binary-encounter-Bethe (BEB) theory on G0W0 levels//ωB97X-D3(BJ) gives gaseous Co2(CO)8 (name: dicobalt octacarbonyl) (remark: not checked against measurements) a total electron impact ionisation cross-section at 8 eV of 0.0245 Å², a total electron impact ionisation cross-section at 10 eV of 0.612 Å², a total electron impact ionisation cross-section at 12 eV of 1.60 Å², a total electron impact ionisation cross-section at 15 eV of 2.94 Å², a total electron impact ionisation cross-section at 20 eV of 7.79 Å² and a total electron impact ionisation cross-section at 30 eV of 17.2 Å².

DD-PBE0 predicts that interstitial H in amorphous SnO2 (mean over samples) (remark: a learned potential made the glass; not checked against measurements) has a position of the (+1/-1) defect level below the bottom of the conduction band (energetically most favourable site for each charge, hydride centres only at -1) of -0.95 eV.

r2SCAN on HSE06 geometries predicts that In on Hf's site next to S on O's site in monoclinic HfO2 (P21/c) (charge 0, spin 1/2, on the O site with 3 Hf at a mean 2.08 Å, about C1 symmetry, nucleus: O with 2 Hf at 2.06 to 2.07 Å, 1 In at 2.34 Å and 1 S at 2.36 Å, 2.36 Å from the atom with the most spin) (remark: this charge is never the stable one; in a test radical the isotropic part was over 25% off the all-electron value) has a ¹⁷O A_iso of -78.6 MHz and a ¹⁷O anisotropic HFCC A_aniso (A∥ = A_iso + 2A_aniso) of -56.5 MHz.

rev-vdW-DF2//r2SCAN+rVV10 gives the etch step (*Si)2(*SiF)SiF + F(g) → (*Si)2SiF2 + *SiF• (F• breaking the Si-Si dimer bond; biaxially strained by +2%) on silicon (100)-(2×1) with a single fluorine on each dimer atom (1.23 nm² cell) (remark: not checked against measurements) an energy change from the separated reactants to the product of -4.20 eV.

PBEsol on HSE06 geometries predicts that a copper-for-germanium substitution in rutile GeO2 (No. 136) (charge 0, spin 3/2, about Cs symmetry, nucleus: Cu with 6 O at 1.90 to 1.98 Å, part of the defect and with the most spin) (remark: transition-metal guests' couplings missed their lab check; not a gapped ground state in this method; much of the isotropic part may be the PAW potential's error; the orbital term is left out, and may be large) has a Fermi contact contribution to the ⁶³Cu hyperfine coupling of -121 MHz.

HISS predicts that a near-interface C vacancy at nitrided SiO2 on the polar faces of 4H-SiC (3.8 Å into the 4H-SiC from interface 1, the Si face, (0001), of 4H-SiC against nitrided SiO2) (remark: one site in one model; shallow levels aren't counted) has a most stable defect charge state at the valence-band edge of 4H-SiC of 2 e and a thermodynamically stable charge state with the Fermi level at the 4H-SiC CBM of -2 e.

RPBE on r2SCAN geometries predicts that boron interstitial in amorphous TiN (relaxed from the largest voids, mean over sites) (remark: not checked against measurements; a learned potential made the glass; an estimate, as the glass settled further at some sites) has a heat of solution relative to bulk B of 0.65 eV.

HSE06 on r2SCAN geometries gives an O atom (bonded to 2 In and 1 Zn at 1.93 to 2.13 Å) in amorphous In-Zn mixed oxide with a molar In-to-Zn ratio of 5:1 (defect-free, quenched sample 5) (remark: such values missed their lab check; a learned potential made the glass) a C_Q(¹⁷O) of 5.49 MHz.

hybrid DFT (HSE06) predicts that a Si vacancy with added 2 H near the interface of pseudomorphic Si0.75Ge0.25 on Si(001) (3.4 Å into the Si from interface 1) (remark: one site in one model; a nearby site is lower; a lower state of another sort isn't counted; not checked against measurements) has a binding energy (positive if bound) relative to 2 separate atoms of interstitial H 6.8 Å into the Si (Fermi level at the VBM of Si0.75Ge0.25) of 3.88 eV and a binding energy (positive if bound) relative to 2 separate atoms of interstitial H 6.8 Å into the Si (Fermi level at mid-gap of Si0.75Ge0.25) of 4.79 eV.

RPBE//r2SCAN+rVV10 predicts that the reaction In-O-H* + InMe3 → In-O-InMe2* + CH4 (next cycle's ligand exchange; following O-H* + InMe3 → O-InMe2* + CH4 and then O-InMe2* + H2O → O-InMe(OH)* + CH4 and then O-InMe(OH)* + H2O → O-In(OH)2* + CH4; the grafted In is bonded to one O and one OH of the surface) on SiO2(101) (α-cristobalite, 4.9 single silanols/nm²) (1.63 nm² cell) (remark: r2SCAN+rVV10 missed its lab check on barriers; the reference surface relaxed to a lower form; the starting fragment isn't quite the equation's) has an Ea (from the adsorbed state) of 0.85 eV, an E(TS) − E(separated reactants) of 1.00 eV and a largest energy rise from any state to any later state along the reaction coordinate, including product desorption of 1.00 eV.

HSE06 on r2SCAN geometries gives an O atom (bonded to 4 In; 3.32 Å from the defect) at two interstitial H from a split H2 (charge 0; as one H on metal and a hydroxyl; the metals nearest to either H are In at 1.7 Å, Zn at 2.5 Å, Ga at 2.6 Å, In at 2.6 Å and Ga at 3.0 Å) in amorphous 2:1:1 indium-gallium-zinc oxide (remark: such values missed their lab check; a learned potential made the glass; the structure isn't a minimum in HSE06) a C_Q(¹⁷O) of 2.11 MHz.

harmonic transition-state theory on optB88-vdW//rev-vdW-DF2 predicts that the MoSi2(110) surface step SiF3I(a) → SiF2I(a) + F(a) (tetragonal phase, Mo/Si-terminated) (remark: the same calculation in rev-vdW-DF2 missed its lab check on barriers; only an estimate, as no saddle converged) has a 200 °C forward rate constant, log10(k/s⁻¹) of 8.0, a 300 °C forward rate constant, log10(k/s⁻¹) of 8.8, a 400 °C forward rate constant, log10(k/s⁻¹) of 9.4, a log₁₀(k_−1/s⁻¹), reverse step, per site with θ = 1 for each reacting adsorbate, T = 300 °C of 0.1 and a log10 of the fraction of gas-phase collisions with the surface that lead to reaction at 300 °C of -0.5.

binary-encounter-Bethe (BEB) theory on G0W0 levels//ωB97X-D3(BJ) predicts that gaseous Si(nPr)(OMe) (name: methoxo(propyl)silicon) (remark: not checked against measurements) has a total electron impact ionisation cross-section at 10 eV of 0.423 Å², a total electron impact ionisation cross-section at 12 eV of 0.987 Å², a total electron impact ionisation cross-section at 15 eV of 2.85 Å², a total electron impact ionisation cross-section at 20 eV of 6.75 Å², a total electron impact ionisation cross-section at 30 eV of 12.3 Å² and a total electron impact ionisation cross-section at 50 eV of 16.7 Å².

HISS predicts that an oxygen antisite on the nitrogen site in sinoite (Si2N2O) (net spin 0 μB at charge -1 and 1 μB at charge -2, in a metastable form at charge -1) (remark: one charge is never the lowest (negative U); from an extrapolated curve; such values missed their lab check) has a Franck–Condon energy EFC in final charge state -2, from the ground-state geometry of initial charge state -1 of 2.20 eV and a Huang–Rhys factor in charge state -2, starting from the geometry of charge state -1 of 62.

transition-state theory on RPBE with PBEsol's prefactor gives a single Ag adatom at an A step (with a square microfacet) of Pt(111) (remark: the same calculation in r2SCAN+rVV10 missed its lab check on barriers; only a scale, as the barrier is under 3 kT) a Γ_hop per path on the terrace at 100 °C of 7.8e+10 s⁻¹, a Γ_hop per path on the terrace at 250 °C of 1.8e+11 s⁻¹ and a Γ_hop per path on the terrace at 400 °C of 2.9e+11 s⁻¹.

r2SCAN on HSE06 geometries gives an arsenic-for-nitrogen substitution adjacent to a manganese-for-gallium substitution in wurtzite GaN (No. 186) (charge -1, spin 5/2, about C3v symmetry, nucleus: Mn with 3 N at 2.05 Å and 1 As at 2.35 Å, part of the defect and with the most spin) a local spin population from Voronoi analysis of 4.350 electrons.

binary-encounter-Bethe (BEB) theory on Hartree-Fock orbitals with an ωB97M-V threshold gives gaseous n-C4H10 (name: butane) (remark: not checked against measurements) a total electron impact ionisation cross-section at 12 eV of 0.0611 Å² and a total electron impact ionisation cross-section at 15 eV of 0.899 Å².

r2SCAN+rVV10 predicts that Bi5/Ir(111) (lowest form found, unreacted with the surface) (remark: this method missed its lab check; a larger cell may hold a lower, longer shape) has an energy per atom to break the cluster up completely into isolated adatoms on the surface of -0.17 eV, an adatom detachment energy (one atom, final state an isolated adatom) of -0.28 eV, a cluster binding energy per atom with respect to atoms in vacuum (> 0 if bound) of 4.22 eV and a fragmentation energy into adsorbed clusters of 3 and 2 atoms of -0.47 eV.

DFT-PBEsol gives antipolar o-ZrO2 (Pbca) with 3.12% Be cation substitution compensated by 1.56% vacancies on the O sublattice (clamped to the polar phase's (111) plane at +2% biaxial strain, in its own lowest orientation, one quasi-random Zr31BeO63 cell) (remark: not checked against measurements) an energy above the polar Pca2_1 film of 14.4 meV per formula unit.

DFT (r2SCAN) predicts that a silver-for-zinc substitution in cubic ZnS (net spin 2 μB at charge +1 and 1 μB at charge 0) (remark: one charge would lose its carrier to a band; the carrier changes its orbital on the way; depends on the cell's size; such barriers missed their lab check, and real ones can be far lower) has a classical hole capture barrier at charge 0 from the configuration coordinate diagram of 0.04 eV and a Marcus activation energy for hole capture by the defect in charge state 0 of 0.04 eV.

DFT (r2SCAN) predicts that titanium substituted on a Si site at the CSL interface between C54-type TiSi2(001) and N-terminated wurtzite AlN(000-1) (substituting on the most open Si site, one antisite atom per 0.79 nm², matched at 4:9 surface cells, rotated by 0.1°, AlN strained by 2.5% and 1.9%, with a the shortest axis and c the longest) (remark: not checked against measurements; an idealized interface, with no sites tried inside the AlN) has a bulk-to-segregation-site energy difference for the solute, substitutional in bulk TiSi2 as reference (negative = exothermic segregation) of -1.00 eV.

hybrid DFT (HSE06) predicts that an yttrium-for-hafnium substitution in HfSiO4 (No. 141) (charge 0, spin 1/2, about C1 symmetry, nucleus: O with 1 Si at 1.64 Å and 2 Hf at 2.14 to 2.26 Å, 2.66 Å from the atom with the most spin) (remark: the defect's images may have set the spin's place) has a smallest-magnitude principal value of the ¹⁷O hyperfine tensor of -2.67 MHz, a ¹⁷O A-tensor eigenvalue of intermediate magnitude of -2.76 MHz, a ¹⁷O principal hyperfine coupling constant (largest in magnitude) of -10.5 MHz and a core-polarization contribution to the ¹⁷O isotropic hyperfine coupling constant of 1.91 MHz.

DD-RSH-CAM gives a calcium-for-zinc substitution in zinc-blende ZnSe an only stable charge state of 0.00 e.

PBE0-D3(BJ)/SMD//B3LYP-D4 gives aqueous acid attack by H3O⁺ on cluster-modeled HfO2 (Hf(OH)3-OHf(OH)3) with hydrolytic Hf-O bond rupture (6 further explicit waters, etchant at 1 mol/L, hydrolysis) (remark: this method missed its lab check; includes the metal's uptake of water; the metal may hold too few waters; forms with a further bridge, which can be much lower, were left out) a ΔG of the reactant complex vs. separated reactants (25 °C) of -126.5 kJ/mol, a ΔG‡ (Hf–O cleavage, 25 °C, vs. separated reactants) of -62.8 kJ/mol and a product-complex free energy at 25 °C, referenced to the free reactants of -94.9 kJ/mol.